First-principles data

With HSE06, we obtain for the Ti2Te3 (0 1 0) surface (space group C2/m) (3.7 Å thick film) a calculated smallest direct gap of 1.168 eV.
With PET-MAD-S 1.6 (machine-learned potential), we obtain for Cu2GeTe3 (space group Cm) a shear modulus (Hill average) of 22.55 GPa, a Young's modulus (Hill average) of 59.29 GPa, a Poisson's ratio (Hill average) of 0.315, a longitudinal speed of sound in a polycrystal of 3.729 km/s, a transverse speed of sound in a polycrystal of 1.939 km/s and an elastic Debye temperature of 215.7 K.
Calculations on a neutral S vacancy defect (Vac_S) (site 3 of 3) in Cd3Zn3TeS3Se2 (space group Cm) (supercell of 36 atoms) with r2SCAN yield a mean outward shift of the defect site's first shell of neighbours of -0.265 Å and a largest shift of a host atom of 0.619 Å.
Calculations on a B-on-Se substitution (B_Se) in Ta2Se (space group P4/nmm) (1 of 8 replaced) with r2SCAN (remark: doubtful: it includes the strain energy of another functional's geometry) yield a substitution energy of 1.3 eV.
With HSE06, we obtain for FeTi2Si2 (space group C2/m) a density of states within about 0.2 eV of the Fermi level of 0.294 states/eV per atom.
With HSE06+D3(BJ), we obtain for VSn2Se6 (space group R-3) (remark: not the ground state; doubtful) a density of states within about 0.2 eV of the Fermi level of 0.312 states/eV per atom.
Calculations on SnC2Si5 (space group P-42m) with HSE06 yield a calculated band gap of 0.0 eV.
Calculations on the PbCdZn2Se4 (1 0 0) surface (space group I-4) (9.2 Å thick film) with PBEsol yield a calculated band gap of 2.0 eV.
Calculations on a Si-on-N substitution (Si_N) (site 2 of 5) in In3Ga2N5 (space group Cm) (1 of 15 replaced) with PBEsol+D3 (remark: doubtful: the moment doesn't fit the electron count, so bands are partly filled on this k-mesh) yield a net spin moment of the cell of 0.688 μB and a largest spin moment on one atom of 0.117 μB.
Calculations on YRuSi (space group P4/nmm) with PET-OMAD-S (machine-learned potential) (remark: without LO-TO splitting) yield a top optical phonon of 354 cm-1.
Calculations on HfRuRhIn (space group F-43m) with HSE06 yield a density of states within about 0.4 eV of the Fermi level of 0.113 states/eV per atom.
With PBEsol, we obtain for ZrRhGa (space group P-62m) (remark: doubtful: the cell's symmetry or starting geometry may have kept it from a lower structure) a density of states within about 0.4 eV of the Fermi level of 0.577 states/eV per atom.
With rVV10, we obtain for a neutral S vacancy defect (Vac_S) (site 2 of 3) in TaSnS3Se (space group P3m1) (supercell size: 24 atoms, reference: pure elements) a defect formation energy of 1.4 eV.
Calculations on NbW2S4Te2 (space group Cm) with HSEsol yield a density of states within about 0.2 eV of the Fermi level of 0.265 states/eV per atom.
Calculations on a neutral Rh antisite on the Bi site (Rh_Bi) in MgRh2BiO6 (space group R3) (supercell size: 40 atoms, reference: pure elements) with SCAN (remark: doubtful: it includes the strain energy of another functional's geometry) yield a defect formation energy of 0.6 eV.
With TM, we obtain for a sheet of VTe4 (space group P4/nbm) (2 monolayers) a work function of 4.9 eV.
With HISS, we obtain for the (010) surface of SnSi8C (space group Cm) (3.7 Å film) a calculated band gap of 1.4 eV.
Calculations on P substituting for Te (site 1 of 2) in W3Se2Te4 (space group P-6m2) (1 in 16) with LDA (remark: doubtful) yield a net spin moment of the cell of 0.000 μB and a largest spin moment on one atom of 0.000 μB.
With PBEsol, we obtain for the RbGaSbH (11-20) surface (space group P3m1) (10.9 Å thick film) an ionization energy of 4.1 eV.
With r2SCAN, we obtain for a neutral Ir vacancy defect (Vac_Ir) in MgIrZn2O6 (space group R3) (supercell size: 40 atoms, reference: pure elements) a defect formation energy of 8.2 eV.
Calculations on a neutral Pt antisite on the Cu site (Pt_Cu) (next to 3 Al, 6 Cu and 3 Pt) in PtCu3Al (space group R3m) (supercell of 35 atoms) with r2SCAN+SOC yield a density of states within about 0.4 eV of the Fermi level of 0.381 states/eV per atom.
With PBEsol+D3(BJ), we obtain for the La2InGa (1 1 0) surface (space group P4/mmm) (10.7 Å thick film) a work function of 3.0 eV.
Calculations on the (101) surface of Hf4SnGe (space group P4/mcc) (6.3 Å film) with LDA yield a density of states within about 0.2 eV of the Fermi level of 0.907 states/eV per atom.
Calculations on a S-on-N substitution (S_N) (next to 2 C) in FeC6N6H8O2 (space group C2/m) (1 of 12 replaced) with HISS (remark: doubtful) yield a calculated widest gap near the Fermi level of 2.627 eV.
Calculations on the Ni2GaS3 (0 1 0) surface (space group Cc) (10.8 Å thick film) with MACE-MPA-0 (machine-learned potential) yield a surface energy of 0.5 J/m2.
Calculations on the hexagonal Ni3N (11-20) surface (4.5 Å thick film) with r2SCAN+rVV10 (remark: doubtful: it includes the strain energy of another functional's geometry) yield a surface energy of 2.3 J/m2.
Calculations on a neutral vanadium antisite on the Pd site in Ti3VPdSi3 (space group Pm) (supercell of 32 atoms) with HSE06 yield a density of states within about 0.4 eV of the Fermi level of 0.486 states/eV per atom.
Calculations on AgZnCdAlS4 (space group I-4) with HSE06 yield a calculated band gap of 2.7 eV.
With HSE06, we obtain for the Ta3O7F (0 1 0) surface (space group Cmmm) (10.7 Å thick film) a calculated smallest direct gap of 4.133 eV.
With HSE06, we obtain for a Ge-on-In substitution (Ge_In) in MgLa3Pt2AuIn2 (space group Amm2) (1 of 8 replaced) a substitution energy of 0.1 eV.
Calculations on the CaRhCoP2 (1 0 0) surface (space group I-4m2) (3.9 Å thick film) with PBEsol yield a mean distance to the nearest neighbour of 2.334 Å, a distance between the film's outermost nuclei of 2.319 Å and a shortest distance between two atoms of 2.171 Å.
Calculations on TaW3S6Se2 (space group Pmm2) with r2SCAN+D3(BJ) yield a lattice constant a of 3.242 Å, a lattice constant b of 12.49 Å and a lattice constant c of 5.617 Å.